Relaxed structures from a DFT study of the aqueous cleavage of the In-As bond of In(OH)2(H2O)-AsH2 (a cluster model of InAs) by HBr; 3 further explicit waters, its parts already together

They can include metastable forms and fragments. Learned potentials proposed many of the starting structures.

An intermediate (1 As, 1 Br, 13 H, 1 In and 6 O atoms, singlet), relaxed in B3LYP-D4 in a continuum of water:
22
pbc="F F F"
O 0.569 -0.695 1.927
In -0.577 -0.154 0.229
O 1.556 0.251 -0.646
O 1.259 -3.183 1.447
As -0.668 2.555 0.986
Br -2.938 -0.864 1.262
O -1.27 0.288 -1.721
O -0.113 -2.252 -0.651
O 0.707 1.66 -2.763
H 0.021 -0.601 2.72
H 1.445 0.821 -1.455
H 0.359 -2.785 0.049
H 1.022 -2.256 1.768
H 0.562 3.389 0.733
H -0.908 2.907 2.433
H 2.099 0.762 -0.026
H 0.783 -3.79 2.032
H -2.104 0.778 -1.656
H -0.903 -2.759 -0.895
H 0.934 1.302 -3.634
H -1.701 3.445 0.343
H -0.133 1.178 -2.48

The products' complex (1 As, 1 Br, 13 H, 1 In and 6 O atoms, singlet), relaxed in B3LYP-D4 in a continuum of water:
22
pbc="F F F"
O -1.276 1.207 2.54
In -0.602 0.328 0.783
O 1.389 1.537 0.97
O 0.422 -1.122 2.344
As 2.351 1.834 -2.301
Br -1.754 1.944 -0.974
O -2.36 -1.184 0.805
O -1.301 -2.896 -0.952
O 0.403 -0.934 -0.555
H -1.848 1.957 2.321
H 1.79 1.698 0.086
H 0.579 -2.011 1.987
H -0.104 -1.257 3.149
H 3.698 1.751 -3.006
H 1.834 2.966 -3.176
H 1.259 2.417 1.361
H -2.488 -1.588 1.679
H -2.121 -1.93 0.185
H -0.588 -2.185 -0.944
H -1.709 -2.848 -1.83
H 1.715 0.743 -3.152
H 0.714 -0.427 -1.32
